With r2SCAN+D4, we obtain for a (0001)-oriented surface of rhombohedral Bi<sub>4</sub>Se<sub>3</sub>S<sub>3</sub> (space group R3m) a surface energy of 0.12 J/m².

With r2SCAN+rVV10, we obtain for a (101)-oriented surface of orthorhombic Bi<sub>2</sub>Ca (space group Cmcm) a surface energy of 0.66 J/m².

Calculations on a (331)-oriented surface of niobium iron antimonide half-Heusler (spin-restricted) with r²SCAN (remark: may be polar) yield a surface energy of 2.23 J/m².

With r²SCAN, we obtain for a (114)-oriented surface of orthorhombic Ga<sub>8</sub>La<sub>3</sub> (space group Immm) a surface energy of 0.90 J/m².

Calculations on a (100)-oriented surface of V-phase AlSc<sub>2</sub>Si<sub>2</sub> with r²SCAN yield a surface energy of 1.40 J/m².

With r²SCAN, we obtain for a (311)-oriented surface of spinel zinc gallium oxide (remark: may be polar) a surface energy of 1.56 J/m².

Calculations on a (112)-oriented surface of orthorhombic HgCa<sub>2</sub> (space group Pnma) with r²SCAN yield a surface energy of 0.63 J/m².

With r²SCAN, we obtain for a (21-31)-oriented surface of rhombohedral ScY<sub>3</sub>O<sub>6</sub> (space group R-3) a surface energy of 1.38 J/m².

Calculations on the (100) surface of LiCu3 (space group I4/mmm) with r²SCAN yield a surface energy of 1.29 J/m².

With r²SCAN, we obtain for a (111)-oriented surface of orthorhombic FeMo<sub>3</sub>Ta<sub>4</sub> (space group Pmmm) a surface energy of 3.05 J/m².

With r²SCAN, we obtain for a (010)-oriented surface of orthorhombic Rb<sub>2</sub>SiAs<sub>2</sub> (space group Ibam) a surface energy of 0.18 J/m².

With r²SCAN, we obtain for a (02-21)-oriented surface of rhombohedral Ni<sub>16</sub>MgY<sub>2</sub> (space group R3m) a surface energy of 2.07 J/m².

With r²SCAN, we obtain for the (110) surface of NaCa4B3N6 (space group Im-3m) (remark: may be polar) a surface energy of 1.49 J/m².

Calculations on a (210)-oriented surface of orthorhombic GaAuCa (space group Pnma) with r²SCAN yield a surface energy of 0.92 J/m².

Calculations on a (001)-oriented surface of tetragonal NiUAs<sub>2</sub> (space group P4/nmm) with r²SCAN yield a surface energy of 1.04 J/m².

Calculations on a (331)-oriented surface of cubic Al<sub>7</sub>Cu<sub>16</sub>Zr<sub>6</sub> (space group Fm-3m) with r²SCAN yield a surface energy of 2.08 J/m².

Calculations on a (111)-oriented surface of tetragonal iron trigallide (FeGa<sub>3</sub>) (space group P4<sub>2</sub>/mnm) (spin-restricted) with r²SCAN yield a surface energy of 1.39 J/m².

With r²SCAN, we obtain for a (11-20)-oriented surface of rhombohedral Ni<sub>16</sub>MgCa<sub>2</sub> (space group R3m) a surface energy of 1.86 J/m².

Calculations on a (110)-oriented surface of tetragonal Cu<sub>3</sub>GeTe<sub>4</sub> (space group I-42m) with r2SCAN+rVV10 yield a surface energy of 0.60 J/m².

Calculations on a (110)-oriented surface of orthorhombic CoYSi<sub>2</sub> (space group Cmcm) (spin-restricted) with r²SCAN yield a surface energy of 1.65 J/m².

With r²SCAN, we obtain for the (111) surface of Fe2TiSi (space group Fm-3m) (no spin) (remark: may be polar) a surface energy of 3.51 J/m².

With GGA-PBEsol, we obtain for a (110)-oriented surface of orthorhombic Ga<sub>4</sub>Sc<sub>3</sub> (space group Immm) a surface energy of 1.31 J/m².

Calculations on the (121) surface of La3AlGe (space group Pmc21) with r²SCAN yield a surface energy of 0.93 J/m².

Calculations on a (111)-oriented surface of orthorhombic Ti<sub>3</sub>GeO<sub>8</sub> (space group C222) with r²SCAN yield a surface energy of 0.83 J/m².